{"compound": "Ba4Sb3", "space_group": "I-43d, #220", "system": "keeping the Ba4Bi3 lattice", "method": "r²SCAN", "remark": "doubtful", "DOS within ~0.4 eV of EF [states/eV per atom]": 0.660}
{"compound": "NbWAl10", "space_group": "P312", "system": "+1.5% biaxial strain in the (0001) plane, other dimensions held", "method": "revTPSS", "remark": "doubtful", "DOS within ~0.4 eV of EF [states/eV per atom]": 0.316}
{"compound": "VSn3S8", "space_group": "P2/m", "system": "-1.5% uniaxial strain along [100]", "method": "PBE+D3(BJ)", "DOS within ~0.4 eV of EF [states/eV per atom]": 0.316, "spin polarization near the Fermi level [%]": 51.42, "largest on-site spin moment [Bohr magnetons]": 0.767, "strain energy per atom [meV/atom]": 1.785, "longitudinal stress in uniaxial tension (+) or compression (−) [GPa]": -1.807}
{"compound": "Co4Cu3Al7", "space_group": "P3m1", "system": "-0.8% uniaxial strain along [11-20]", "method": "GGA-PBE", "DOS within ~0.4 eV of EF [states/eV per atom]": 0.633, "spin polarization near the Fermi level [%]": -30.75, "largest on-site spin moment [Bohr magnetons]": 1.187, "strain energy per atom [meV/atom]": 0.363, "longitudinal stress in uniaxial tension (+) or compression (−) [GPa]": -1.123}
{"compound": "HfNbTi2O8", "space_group": "Cmm2, #35", "method": "r²SCAN+D3(BJ)-ATM", "remark": "doubtful", "DOS within ~0.4 eV of EF [states/eV per atom]": 0.296, "spin polarization near the Fermi level [%]": 70.14}
{"compound": "fcc platinum", "method": "PW91", "remark": "doubtful", "DOS within ~0.4 eV of EF [states/eV per atom]": 1.547}
{"compound": "BaSr2Ru3O9", "space_group": "Cmmm, #65", "method": "GGA-PBEsol", "DOS within ~0.4 eV of EF [states/eV per atom]": 0.624, "spin polarization near the Fermi level [%]": 0.46, "largest on-site spin moment [Bohr magnetons]": 1.153}
{"compound": "ScB5P6", "space_group": "Amm2", "method": "PBE+D3(BJ)", "DOS within ~0.4 eV of EF [states/eV per atom]": 0.234}